compound; space group; functional; bulk modulus K [GPa]
orthorhombic Ag1 Bi1 Cs1 Rb1; Ama2; r2SCAN; 14
Lu3AlTe6; R-3; MACE-MPA-0 (machine-learned potential); 34